Calculated properties

Calculations on HfTaNb2N4 (P2/m) with optB88-vdW yield a density of states within about 0.2 eV of the Fermi level of 0.384 states/eV per atom. Calculations on Na3TaNb2O9 (P-3m1) ((0001)-plane biaxial strain: +2%) with DFT (PBE) yield an energy relative to the unstrained cell of 8.927 meV/atom and a mean in-plane stress, positive in tension of 5.769 GPa. With PBE+U, we obtain for AgMnF3 (R-3) a formation energy of -2.24 eV per atom. With HSE06 hybrid DFT, we obtain for germanium telluride (GeTe) (F-43m) (remark: doubtful: it includes the strain energy of another functional's geometry) an energy relative to the rocksalt structure of 250.3 meV/atom. Calculations on Pt2RuNiSi4 (Pm) with DFT (PBE) yield a spin polarisation near the Fermi level of 0.40 % and a largest spin moment on one atom of 0.227 μB. With PBE0@PBE, we obtain for KH2PO3S (Cm) ((010)-plane biaxial strain: -0.5%) a calculated smallest direct gap of 6.864 eV. With DFT (PBEsol), we obtain for InGaAlN3 (P3m1) an elastic constant C33 of 364.2 GPa, an elastic constant C44 of 67.22 GPa, a Poisson's ratio (Hill average) of 0.290, a Vickers hardness (empirical estimate) of 12.41 GPa, a longitudinal speed of sound in a polycrystal of 7.007 km/s and a transverse speed of sound in a polycrystal of 3.809 km/s. Calculations on Li2LuCl5 (I4/m) (uniaxial strain ε = -1.5% along [110]) with DFT-LDA yield a lattice constant c of 5.237 Å, a density of 3.597 g/cm³, a mean distance to the nearest neighbour of 2.346 Å, a shortest distance from Cl to its first shell of neighbours of 2.270 Å, a longest distance from Cl to its first shell of neighbours of 2.618 Å and a mean transverse strain of 0.418 %. Calculations on a sheet of WS2 (+1.5% biaxial strain in its plane) with MACE-MPA-0 (machine-learned potential) yield a lowest optical phonon at the zone centre (negative if imaginary) of 255.0 cm⁻¹. With r2SCAN meta-GGA, we obtain for CsFeHfF7 (Cmcm) a magnetic moment of 0.40 μB per atom. Calculations on LiZn (P4/mmm) with DFT (PBE) yield a density of states within about 0.4 eV of the Fermi level of 0.308 states/eV per atom. Calculations on Ga3Al4P4As3 (R3m) with GFN1-xTB (tight binding) yield an elastic constant C44 of 29.91 GPa, a Poisson's ratio (Hill average) of 0.277, a Vickers hardness (empirical estimate) of 5.235 GPa, a longitudinal speed of sound in a polycrystal of 5.601 km/s, a transverse speed of sound in a polycrystal of 3.111 km/s and an elastic Debye temperature of 367.9 K.